hexagonal LuPtP(11-20) surface [P-6m2], 6.1 Å thick / GGA-PBEsol / work function φ: 4.26 eV